{"compound": "the gas-phase dissociation BH2(OtBu) → BH(OtBu) + H", "method": "PBE0-D3(BJ)//ωB97X-D3(BJ)", "remark": "not checked against measurements", "energy required to break the bond at T = 0 K [eV]": 4.19}
{"compound": "gas-phase dissociation AlCl2(NHMe) → AlCl(NHMe) + Cl", "method": "PBE0-D3(BJ)//ωB97X-D3(BJ)", "remark": "not checked against measurements", "energy required to break the bond at T = 0 K [eV]": 4.96}
{"compound": "OsCl3 + Cl channel of gas-phase OsCl4 dissociation", "method": "PBE0-D3(BJ)//ωB97X-D3(BJ)", "remark": "not checked against measurements; a ground state's spin is unsure", "energy required to break the bond at T = 0 K [eV]": 2.90}
{"compound": "ReO2(NH2) + O channel of gas-phase ReO3(NH2) dissociation", "method": "PBE0-D3(BJ)//ωB97X-D3(BJ)", "remark": "not checked against measurements", "energy required to break the bond at T = 0 K [eV]": 5.84}